Calculated properties

PBE+D3(BJ) gives In3Se2S (Cm) an E_form of -0.51 eV atom⁻¹.

HSE predicts that MgCd2Zn2Te5 (R3m, rhombohedral) has a computed smallest valence-to-conduction band gap at the same k-point of 1.708 eV.